First-principles data

| Formula | Case | Method | Remark | ¹⁷O quadrupole coupling constant (C_Q) [MHz] | Asymmetry parameter η of the electric field gradient tensor |
|---|---|---|---|---|---|
| amorphous form of InGaZnO₄ | O atom (bonded to 1 In, 2 Ga and 1 Zn; 2.52 Å from the defect) at interstitial H (charge -1; as H on metal; nearest metals Ga at 1.8 Å, In at 2.0 Å, Zn at 2.3 Å, Ga at 2.9 Å and In at 3.2 Å) | DFT (r2SCAN) | such values missed their lab check; a learned potential made the glass; usually not the lowest form at this charge; includes a lasting rearrangement of the glass; the sign means little, as η is near 1 | -1.21 | 0.93 |